compound, symmetry, case, functional, remark, result
wurtzite gallium(III) antimonide, P6₃mc, -1% [112̄0] uniaxial strain, PW91, -, minimum optical phonon frequency ω_min at the Γ point (imaginary modes negative) 39.37 1/cm
Th₂SbO₂I, P4mm, -, PBEsol, -, formation energy -2.49 eV per atom
HSnPO₃, -, nanosheet, HSEsol, -, theoretical direct band gap 5.197 eV
SbTiO₃, R3m, -, MACE-MPA-0 (machine-learned potential), -, compression modulus 95 GPa
ordered In₀.₂₅Ga₀.₇₅N, P6₃mc, -, r2SCAN, -, length of lattice vector a 6.547 Å; c-axis lattice parameter 5.317 Å; calculated density 6.395 g cm⁻³; average nearest-neighbor distance 1.975 Å; shortest bond length from In to its first coordination sphere 2.124 Å; d_max from In to its first coordination shell 2.168 Å
ordered W₀.₅Mo₀.₅Ru₃, P6̄m2, -1% [0001] uniaxial strain, PBE, -, atomic volume 14.2 Å3/atom
caesium manganese chloride, R3̄m, +3% [11̄00] uniaxial strain, r2SCAN, not the ground state, me* 1.43 mₑ
Hf₉MnO₂₀, C2/m, -, PBE+U, -, largest on-site spin moment 3.190 μB